Computed values

PBE+D3 run on GeSi3C4 (space group P3m1), neutral v_{Ge} center, pure-element reservoirs, 32-atom supercell (remark: doubtful: it includes the strain energy of another functional's geometry) finished: defect formation energy = 5.82 eV
LDA run on C15 Laves phase BaPd2, neutral v_{Ba} center, Ba-rich limit, 24-atom supercell (remark: doubtful: it includes the strain energy of another functional's geometry) finished: defect formation energy = 2.74 eV
rev-vdW-DF2 run on NaBi3 (space group P6_3/mmc), neutral v_{Bi} center, Bi-rich limit, 24-atom supercell (remark: doubtful: it includes the strain energy of another functional's geometry) finished: defect formation energy = 0.23 eV
MACE-MPA-0 (machine-learned potential) run on m-hafnium oxide, neutral v_{Hf} center, O-rich limit, 24-atom supercell finished: defect formation energy = 4.80 eV
MACE-MPA-0 (machine-learned potential) run on 2H-niobium diselenide (space group P6_3/mmc), neutral Se_{i} center, Nb-rich limit, 24-atom supercell (remark: doubtful: it includes the strain energy of another functional's geometry) finished: defect formation energy = 3.59 eV
PBEsol run on TaNbTiN3 (space group P3), neutral Ti vacancy, 36-atom cell, from the pure elements finished: defect formation energy = 6.49 eV
PBE run on PtPdSi (space group F-43m), neutral Pd_{Pt} center, pure-element reservoirs, 24-atom supercell finished: defect formation energy = 0.18 eV
r2SCAN run on SnPtSSe3 (space group P3m1), neutral S vacancy, 24-atom cell, from the pure elements (remark: doubtful: it includes the strain energy of another functional's geometry) finished: defect formation energy = 1.61 eV
PBE run on GaAlN2 (space group P3m1), neutral v_{N} center (next to 1 Al and 3 Ga), pure-element reservoirs, 36-atom supercell finished: defect formation energy = 4.01 eV
r2SCAN run on HfTi4N5 (space group R-3m), neutral N vacancy (site 2 of 3), 40-atom cell, from the pure elements (remark: doubtful) finished: defect formation energy = 3.23 eV
LDA run on 2H-tungsten diselenide, neutral Se_{i} center, in-plane strain: +0.5% biaxial, plane: (0001), cell size: 24 atoms, μ_W at the W-rich limit (remark: doubtful: it includes the strain energy of another functional's geometry) finished: defect formation energy = 4.02 eV
SevenNet-0 (machine-learned potential) run on ScGeBi3Te7 (space group P3m1), neutral v_{Bi} center (site 2 of 3), pure-element reservoirs, 36-atom supercell (remark: doubtful: it includes the strain energy of another functional's geometry) finished: defect formation energy = 0.98 eV
rVV10 run on PbSnO2 (space group Pmm2), neutral v_{Pb} center (site 1 of 2), pure-element reservoirs, 24-atom supercell finished: defect formation energy = 2.86 eV
r2SCAN run on Na2MgPb (space group P6_3/mmc), neutral v_{Na} center, pure-element reservoirs, 32-atom supercell finished: defect formation energy = 0.78 eV
MACE-MPA-0 (machine-learned potential) run on calcite (calcium carbonate), neutral v_{O} center, pure-element reservoirs, 40-atom supercell finished: defect formation energy = 5.40 eV
vdW-DF-C09 run on Ba3HfNb2O9 (space group P4/mmm), neutral v_{Ba} center (site 2 of 2), pure-element reservoirs, 30-atom supercell (remark: doubtful: it includes the strain energy of another functional's geometry) finished: defect formation energy = 4.53 eV
PBE run on PbCdTe2, neutral v_{Pb} center in a sheet, pure-element reservoirs, 36-atom supercell finished: defect formation energy = 0.46 eV
PET-OMat-S (machine-learned potential) run on CsCl-type CsH (space group Pm-3m), neutral H vacancy, 32-atom cell, H-rich finished: defect formation energy = 0.73 eV
MACE-MPA-0+D3(BJ) (machine-learned potential) run on MgZnSiO4 (space group Imma), neutral O interstitial, 28-atom cell, from the pure elements finished: defect formation energy = 1.52 eV
PET-OMat-S (machine-learned potential) run on GeBi2Te4, neutral Te-on-Bi antisite in a sheet, 28-atom cell, from the pure elements finished: defect formation energy = 1.07 eV
r2SCAN+D3(BJ)-ATM run on MgZn2Te3 (space group Pmm2), neutral Zn_{i} center, pure-element reservoirs, 24-atom supercell (remark: doubtful: it includes the strain energy of another functional's geometry) finished: defect formation energy = 1.84 eV
PBE run on BiSbTe3, neutral Te_{Bi} center in a sheet, pure-element reservoirs, 20-atom supercell finished: defect formation energy = 1.17 eV
PBE run on sodium lutetium sulfide (space group R-3m), neutral S_{i} center, pure-element reservoirs, 28-atom supercell finished: defect formation energy = 1.76 eV
PBE+D3(BJ) run on Sn2BrI3 (space group P3m1), neutral I_{Br} center, pure-element reservoirs, 24-atom supercell finished: defect formation energy = 0.27 eV
PBEsol run on theta-alumina, neutral v_{Al} center (6-fold site), O-rich limit, 30-atom supercell finished: defect formation energy = 5.08 eV
SevenNet-0 (machine-learned potential) run on NiFe (space group P-6m2), neutral Ni_{Fe} center, Ni-rich limit, 36-atom supercell finished: defect formation energy = -0.06 eV
PBEsol run on tungsten phosphide (space group P-6m2), neutral W_{i} center, W-rich limit, 36-atom supercell finished: defect formation energy = 8.66 eV
PBEsol run on Hf2ZrCN2 (space group I4/mmm), neutral N vacancy, 30-atom cell, from the pure elements (remark: doubtful: it includes the strain energy of another functional's geometry) finished: defect formation energy = 3.72 eV
SevenNet-0 (machine-learned potential) run on zinc-blende magnesium oxide, neutral v_{O} center, O-rich limit, 32-atom supercell finished: defect formation energy = 6.13 eV
r2SCAN run on titanium nitride (space group P6_3/mmc), neutral v_{N} center, N-rich limit, 48-atom supercell (remark: doubtful: it includes the strain energy of another functional's geometry) finished: defect formation energy = 2.85 eV
PBEsol run on wurtzite gallium nitride (space group P6_3mc), neutral Cu_{i} center, Ga-rich limit, 36-atom supercell finished: defect formation energy = 5.65 eV
r2SCAN run on α-cristobalite SiO2 (space group P41212), neutral Cu interstitial, 24-atom cell, O-rich (remark: doubtful: it includes the strain energy of another functional's geometry) finished: defect formation energy = 4.13 eV